DFT results

compound  space group  theory  density of states within about 0.2 eV of the Fermi energy [states/eV per atom]  ⟨vF⟩ [10⁵ m/s]  spin polarisation near the Fermi level [%]  highest spin moment of any atom [μ_B]  spin-orbit-induced magnetic anisotropy energy (positive for an easy axis) [meV per atom]  magnetocrystalline anisotropy energy density (positive for an easy axis) [MJ/m³]
cubic VCo  Pm-3m  DFT-PBEsol  1.071  2.621  68.35  1.184  0.000  0.000